First-principles data

Q: What does MS-PBEl give for a neutral Se vacancy in Fr3TeSe (space group P-6) (30-atom cell, from the pure elements) (remark: doubtful: it includes the strain energy of another functional's geometry)?
A: The E_f is 0.9 eV.

Q: What does PBEsol give for Ag_{Se}^{0} (4-fold site) in triclinic Ag2Ba2Se3 (space group P-1) (pure-element reservoirs, 28-atom supercell)?
A: The E_f is 3.3 eV.

Task: estimate the r2SCAN+D3(BJ)-ATM result for Ga_{i}^{0} in trigonal Ga7InS3Se5 (space group P3m1) (pure-element reservoirs, 48-atom supercell).
Answer: E_f 2.2 eV

Q: What does PBEsol give for a neutral Te-on-Se antisite in Y2TeSe (space group P63/mmc) (32-atom cell, from the pure elements)?
A: The E_f is 1.2 eV.

Q: What does r2SCAN+SOC give for P_{B}^{0} (next to 4 P) in monoclinic AsB6P3Sb2 (space group Cm) (pure-element reservoirs, 36-atom supercell)?
A: The E_f is 2.8 eV.

Q: What does PBEsol give for Pd_{Au}^{0} in tetragonal AuPd2Sn (space group P4/mmm) (pure-element reservoirs, 32-atom supercell)?
A: The E_f is -0.7 eV.

Q: What does SCAN+rVV10 give for In_{Hf}^{0} in monoclinic Co2Hf2In5Zr2 (space group P2/m) (pure-element reservoirs, 33-atom supercell) (remark: doubtful: it includes the strain energy of another functional's geometry)?
A: The E_f is 1.5 eV.

Q: What does r2SCAN-L give for a neutral N interstitial in Ta2V3Mo (space group R-3m) (24-atom cell, from the pure elements) (remark: doubtful: it includes the strain energy of another functional's geometry)?
A: The E_f is -0.7 eV.

Q: What does MACE-MPA-0 (machine-learned potential) give for Va_{N}^{0} in hexagonal Mo2N3Zr (space group P6_3/mcm) (pure-element reservoirs, 36-atom supercell)?
A: The E_f is 1.8 eV.

Q: What does PET-OMat-S (machine-learned potential) give for Va_{Ag}^{0} (next to 4 Ag and 8 Al) in monoclinic Ag4Al5 (space group C2/m) (27-atom supercell, Ag-rich conditions)?
A: The E_f is 0.7 eV.

Task: estimate the r2SCAN result for B_{i}^{0} in tetragonal Ga3La2SnZn4 (space group P-4m2) (pure-element reservoirs, 30-atom supercell).
Answer: E_f 2.8 eV

Task: estimate the r2SCAN result for Y_{Mg}^{0} (site 2 of 2) in tetragonal CaMg6Y (space group P4/mmm) (pure-element reservoirs, 32-atom supercell).
Answer: E_f 0.2 eV